First-principles data

Task: estimate the PBEsol on HSE06 geometries result for the Ti-F pair (Ti_Si–F_C) in 4H-carborundum (P63mc, hexagonal) (4H polytype, charge 0, spin 1/2, on the hexagonal site of Si and the quasi-cubic site of C, about Cs symmetry, nucleus: Si with 4 C at 1.86 to 1.91 Å, 3.09 Å from the atom with the most spin, mean of 2 alike) (remark: the isotropic part lacks core polarization).
Answer: isotropic ²⁹Si hyperfine coupling a -8.66 MHz and axial ²⁹Si hyperfine coupling b (A∥ = a + 2b) 0.37 MHz

Q: What does PBEsol on HSE06 geometries give for the Cr-Ga pair (Cr_i–Ga_Si) in elemental silicon (charge 0, spin 5/2, about C3v symmetry, nucleus: Si with 4 Si at 2.35 to 2.42 Å and 1 Cr at 2.76 Å, 2.76 Å from the atom with the most spin, mean of 3 alike) (remark: the isotropic part lacks core polarization)?
A: The isotropic ²⁹Si hyperfine coupling a is 2.17 MHz and the axial ²⁹Si hyperfine coupling b (A∥ = a + 2b) is -1.52 MHz.